Computed values

With r²SCAN, we obtain for an In atom (bonded to 6 O; 3.83 Å from the defect) at an O vacancy (charge 0; the missing O was bonded to 2 Ga and 1 Zn; nearest metals Zn at 1.3 Å, Ga at 1.6 Å, Ga at 1.7 Å, Ga at 3.5 Å and In at 3.8 Å) in amorphous InGaZnO4 of low density (4.75 g/cm³) (remark: such values missed their lab check, which had only other elements; a learned potential made the glass) a ¹¹⁵In NQCC (C_Q) of 91 MHz and an EFG tensor asymmetry of 0.67.